compound; symmetry; functional; result
MnAs2O6; P-31m; r2SCAN+U; "rms displacement along one axis at 298 K (Mn) 0.080 Å; rms displacement along one axis at 298 K (As) 0.058 Å; rms displacement along one axis at 298 K (O) 0.071 Å"
BaZnCl4; Pbcn; r2SCAN+rVV10; "rms displacement along one axis at 298 K (Ba) 0.131 Å; rms displacement along one axis at 298 K (Zn) 0.139 Å; rms displacement along one axis at 298 K (Cl) 0.165 Å"
Ba3HfF10; Cmcm; r²SCAN; "rms displacement along one axis at 298 K (Ba) 0.099 Å; rms displacement along one axis at 298 K (Hf) 0.078 Å; rms displacement along one axis at 298 K (F) 0.127 Å"
CuZrNS; R-3m; r²SCAN; "rms displacement along one axis at 298 K (Cu) 0.118 Å; rms displacement along one axis at 298 K (Zr) 0.062 Å; rms displacement along one axis at 298 K (N) 0.069 Å; rms displacement along one axis at 298 K (S) 0.083 Å"
lithium hexafluorostannate (Li2SnF6); P42/mnm; r²SCAN; "rms displacement along one axis at 298 K (Li) 0.126 Å; rms displacement along one axis at 298 K (Sn) 0.082 Å; rms displacement along one axis at 298 K (F) 0.113 Å"
GaCrSe3; Pnma; r²SCAN; "rms displacement along one axis at 298 K (Ga) 0.106 Å; rms displacement along one axis at 298 K (Cr) 0.091 Å; rms displacement along one axis at 298 K (Se) 0.100 Å"
scheelite hafnium germanate; -; r²SCAN; "rms displacement along one axis at 298 K (Hf) 0.052 Å; rms displacement along one axis at 298 K (Ge) 0.055 Å; rms displacement along one axis at 298 K (O) 0.069 Å"
Ba3Co10O17; R-3m; r2SCAN+U; "rms displacement along one axis at 298 K (Ba) 0.083 Å; rms displacement along one axis at 298 K (Co) 0.061 Å; rms displacement along one axis at 298 K (O) 0.079 Å"
Ho3Au3Sb4; I-43d; r²SCAN; "rms displacement along one axis at 298 K (Ho) 0.094 Å; rms displacement along one axis at 298 K (Au) 0.095 Å; rms displacement along one axis at 298 K (Sb) 0.084 Å"
MgPt5As; P4/mmm; r²SCAN; "rms displacement along one axis at 298 K (Mg) 0.083 Å; rms displacement along one axis at 298 K (Pt) 0.070 Å; rms displacement along one axis at 298 K (As) 0.070 Å"
BiSb3Te6; R-3m; r2SCAN+rVV10; "rms displacement along one axis at 298 K (Bi) 0.126 Å; rms displacement along one axis at 298 K (Sb) 0.131 Å; rms displacement along one axis at 298 K (Te) 0.115 Å"
MnVF4; Cmmm; r2SCAN+U; "rms displacement along one axis at 298 K (Mn) 0.090 Å; rms displacement along one axis at 298 K (V) 0.081 Å; rms displacement along one axis at 298 K (F) 0.114 Å"
Ba10MnRu4O20; I4/mmm; r2SCAN+U; "rms displacement along one axis at 298 K (Ba) 0.078 Å; rms displacement along one axis at 298 K (Mn) 0.061 Å; rms displacement along one axis at 298 K (Ru) 0.056 Å; rms displacement along one axis at 298 K (O) 0.089 Å"
BiNiSbO6; P42nm; r2SCAN+U; "rms displacement along one axis at 298 K (Bi) 0.057 Å; rms displacement along one axis at 298 K (Ni) 0.065 Å; rms displacement along one axis at 298 K (Sb) 0.055 Å; rms displacement along one axis at 298 K (O) 0.081 Å"
Be2SnGeP4; I-4; r²SCAN; "rms displacement along one axis at 298 K (Be) 0.089 Å; rms displacement along one axis at 298 K (Sn) 0.078 Å; rms displacement along one axis at 298 K (Ge) 0.076 Å; rms displacement along one axis at 298 K (P) 0.077 Å"
BiO2; C2/c; r²SCAN; "rms displacement along one axis at 298 K (Bi) 0.076 Å; rms displacement along one axis at 298 K (O) 0.096 Å"
MgZrPt2Bi2; I-42d; r²SCAN; "rms displacement along one axis at 298 K (Mg) 0.103 Å; rms displacement along one axis at 298 K (Zr) 0.070 Å; rms displacement along one axis at 298 K (Pt) 0.078 Å; rms displacement along one axis at 298 K (Bi) 0.076 Å"
InGaAlSb3; Imm2; r2SCAN+rVV10; "rms displacement along one axis at 298 K (In) 0.119 Å; rms displacement along one axis at 298 K (Ga) 0.112 Å; rms displacement along one axis at 298 K (Al) 0.110 Å; rms displacement along one axis at 298 K (Sb) 0.105 Å"
BaPr2Sc2O7; P42/mnm; r²SCAN; "rms displacement along one axis at 298 K (Ba) 0.084 Å; rms displacement along one axis at 298 K (Pr) 0.066 Å; rms displacement along one axis at 298 K (Sc) 0.063 Å; rms displacement along one axis at 298 K (O) 0.086 Å"
MgSnTeO6; P-31c; r²SCAN; "rms displacement along one axis at 298 K (Mg) 0.083 Å; rms displacement along one axis at 298 K (Sn) 0.065 Å; rms displacement along one axis at 298 K (Te) 0.056 Å; rms displacement along one axis at 298 K (O) 0.075 Å"
kalicinite (potassium bicarbonate); -; r2SCAN+rVV10; "rms displacement along one axis at 298 K (K) 0.138 Å; rms displacement along one axis at 298 K (H) 0.172 Å; rms displacement along one axis at 298 K (C) 0.126 Å; rms displacement along one axis at 298 K (O) 0.149 Å"
KFe3(SeO4)2(OH)6; R-3m; r2SCAN+U; "rms displacement along one axis at 298 K (K) 0.120 Å; rms displacement along one axis at 298 K (Fe) 0.081 Å; rms displacement along one axis at 298 K (H) 0.156 Å; rms displacement along one axis at 298 K (Se) 0.081 Å; rms displacement along one axis at 298 K (O) 0.105 Å"
Na2LiAlP2; Cmce; r²SCAN; "rms displacement along one axis at 298 K (Na) 0.137 Å; rms displacement along one axis at 298 K (Li) 0.116 Å; rms displacement along one axis at 298 K (Al) 0.087 Å; rms displacement along one axis at 298 K (P) 0.090 Å"
RbGdTe4; P4/nbm; r2SCAN+rVV10; "rms displacement along one axis at 298 K (Rb) 0.159 Å; rms displacement along one axis at 298 K (Gd) 0.115 Å; rms displacement along one axis at 298 K (Te) 0.124 Å"
Ba3AlS4Cl; Pnma; r2SCAN+rVV10; "rms displacement along one axis at 298 K (Ba) 0.109 Å; rms displacement along one axis at 298 K (Al) 0.091 Å; rms displacement along one axis at 298 K (S) 0.114 Å; rms displacement along one axis at 298 K (Cl) 0.134 Å"
La4N2Se3; C2/c; r2SCAN+rVV10; "rms displacement along one axis at 298 K (La) 0.083 Å; rms displacement along one axis at 298 K (N) 0.089 Å; rms displacement along one axis at 298 K (Se) 0.097 Å"
copper manganese antimonide (MnCuSb); F-43m; r²SCAN; "rms displacement along one axis at 298 K (Mn) 0.109 Å; rms displacement along one axis at 298 K (Cu) 0.097 Å; rms displacement along one axis at 298 K (Sb) 0.084 Å"
Tl2Nb3Br9; C2/m; r2SCAN+rVV10; "rms displacement along one axis at 298 K (Tl) 0.187 Å; rms displacement along one axis at 298 K (Nb) 0.115 Å; rms displacement along one axis at 298 K (Br) 0.149 Å"
SrMgO2; Pnma; r²SCAN; "rms displacement along one axis at 298 K (Sr) 0.077 Å; rms displacement along one axis at 298 K (Mg) 0.075 Å; rms displacement along one axis at 298 K (O) 0.085 Å"
LuCuO2; P63/mmc; r²SCAN; "rms displacement along one axis at 298 K (Lu) 0.081 Å; rms displacement along one axis at 298 K (Cu) 0.116 Å; rms displacement along one axis at 298 K (O) 0.082 Å"
MgZnO2; R-3m; r²SCAN; "rms displacement along one axis at 298 K (Mg) 0.067 Å; rms displacement along one axis at 298 K (Zn) 0.072 Å; rms displacement along one axis at 298 K (O) 0.069 Å"
MnCoRhGe; F-43m; r²SCAN; "rms displacement along one axis at 298 K (Mn) 0.065 Å; rms displacement along one axis at 298 K (Co) 0.069 Å; rms displacement along one axis at 298 K (Rh) 0.065 Å; rms displacement along one axis at 298 K (Ge) 0.068 Å"